hcp Ta (P6₃/mmc, hexagonal) was studied in MACE-MPA-0 (machine-learned potential), where its energy relative to the bcc structure equals 274.3 meV/atom.
Zr (Ibam) was studied in EAM (force field) (remark: doubtful: it relaxed to a cell whose proportions differ from the given one's by over 8%), where its energy relative to the bcc structure equals -16.38 meV/atom.
Within PET-OMAD-S (machine-learned potential), fcc Mo is found to have an energy relative to the bcc structure of 438.9 meV/atom.
Within GGA-PBE, In (Fm-3m) is found to have an energy relative to the bcc structure of -10.64 meV/atom.